GGA-PBEsol gives the band of the antisymmetric C-H stretch of CH3 bonded to N (the lower in wavenumber of 2 such; 3 modes per cell) at the reacting site after the step N-H* + Hf(NEtMe)4 → N-Hf(NEtMe)3* + HNEtMe on α-cristobalite SiO2(101) with 4.9 NH2 per nm² (1.6 nm² cell) (remark: not checked against measurements; one of several forms of this termination; the product may have lower forms; rough, from few k-points) an in-plane infrared intensity I_x + I_y per cell of 130 km/mol.
r2SCAN on r2SCAN+rVV10 geometries gives a Zr atom (in C8H25N4Zr; bonded to 4 N, and to 2 O of the surface) of reacted Zr(NMe2)4 (turned into C8H25N4Zr (with H from the slab, on Ga and O)) on a-InGaZnO4 with OH coverage of 6.9 nm⁻² (coverage 0.86 per nm²) (remark: one small patch, and a learned potential made the glass; the surface is metastable, as it has a lower form; other products may be lower) a ground-state Bader charge of Zr of 2.50 e, a Zr Bader charge (core-hole state, incl. hole charge) of 2.44 e and an increase in the adsorbate's Bader electron population with the core hole (an overestimate of the charge transfer) of 0.35.